Formula, Case, Theory, Remark, Bader atomic charge q(C) in the electronic ground state [e], q_Bader(C) with the core hole (hole charge included) [e], Core-hole-induced increase in the adsorbate's Bader electron count (overestimates CT)
α-cristobalite SiO2(101) with 4.9 single silanols per nm², "C atom (bonded to H, 2 C and Sc; C-C 1.42 to 1.43 Å, C-Sc 2.43 Å) of intact adsorbed ScCp3, coverage 0.61 per nm²", r²SCAN on r²SCAN+rVV10 geometries, "partly dissociated, with a bond stretched by over 18%", -0.33, -1.33, 0.07